When a single N adatom on Nb(100) is calculated with GGA-PBEsol (remark: not checked against measurements), the E_b of the adatom relative to the free atom (negative = bound) is -9.023 eV.
When one adsorbed Rh atom on an Mo(211) substrate is calculated with GGA-PBEsol (remark: the same calculation in r2SCAN+rVV10 missed its lab check on metal adatoms), the E_b of the adatom relative to the free atom (negative = bound) is -7.036 eV.
We ran rev-vdW-DF2 on a single Mg adatom on 1L-MoTe2 (remark: the same calculation in r2SCAN+rVV10 missed its lab check on metal adatoms) and found that its E_b of the adatom relative to the free atom (negative = bound) is -0.295 eV.
When one adsorbed Sn atom on an Ni(100) substrate is calculated with r2SCAN+rVV10 (remark: this method missed its lab check on metal adatoms), the E_b of the adatom relative to the free atom (negative = bound) is -4.859 eV.